Task: estimate the PW91 result for zirconium-site lead (Pb(Zr)) (next to 2 C and 4 N) in Zr₄CN₃ in Pm3̄m (25% Pb doping).
Answer: D(E) averaged from about 0.4 eV below to about 0.4 eV above E_F 0.311 states/eV per atom

Q: What does PBEsol give for NbTa₂C₃ in Immm?
A: The D(E) averaged from about 0.4 eV below to about 0.4 eV above E_F is 0.324 states/eV per atom, the isotropically averaged Drude plasma energy is 7.453 eV, the directionally averaged resistivity–mean free path product is 7.875 10⁻¹⁶ Ω m² and the E_mix (ref. TaC and NbC, both Fm3̄m) is -4.287 meV atom⁻¹.

Task: estimate the AM05 result for the neutral carbon interstitial (Cᵢ) in CaF2-type nickel disilicide (24-site supercell).
Answer: D(E) averaged from about 0.4 eV below to about 0.4 eV above E_F 0.271 states/eV per atom

Task: estimate the PBE result for Au₃Co in Pm3̄m (remark: not the ground state).
Answer: D(E) averaged from about 0.4 eV below to about 0.4 eV above E_F 0.900 states/eV per atom, spin polarization near the Fermi level -63.03 %, polycrystalline shear modulus in the Voigt-Reuss-Hill approximation 17.16 GPa, Hill-averaged Young's modulus 49.42 GPa, highest spin moment of any atom 1.925 μB and ΔE_mix vs. Fm3̄m Au and Fm3̄m Co 223.4 meV atom⁻¹

Task: estimate the PBE result for neutral interstitial nitrogen (Nᵢ) in Ga₄P₃N in P4̄3m (32-site supercell).
Answer: D(E) averaged from about 0.4 eV below to about 0.4 eV above E_F 0.100 states/eV per atom

Q: What does PBEsol give for WVC2 in Pmm2 (remark: doubtful)?
A: The D(E) averaged from about 0.4 eV below to about 0.4 eV above E_F is 0.619 states/eV per atom.

Q: What does r2SCAN+D3(BJ)-ATM give for Ta₃ZrC₄ in Pm3̄m (remark: doubtful)?
A: The D(E) averaged from about 0.4 eV below to about 0.4 eV above E_F is 0.312 states/eV per atom.

Task: estimate the PBE result for HfMgB₄ in Pmmm.
Answer: D(E) averaged from about 0.4 eV below to about 0.4 eV above E_F 0.208 states/eV per atom